formula	symmetry	case	theory	remark	atomic volume [Å³/atom]
tetragonal Cr₂SrAs₂	I4/mmm, tetragonal	+2.4% axial strain in the [001] direction	PET-OMat-S (machine-learned potential)	doubtful: it relaxed to a cell whose proportions differ from the given one's by over 8%	20.7